DFT results

With MACE-MPA-0 (machine-learned potential), we obtain for rhombohedral Pb5STe4 (R-3m) a bulk elastic modulus of 39 GPa.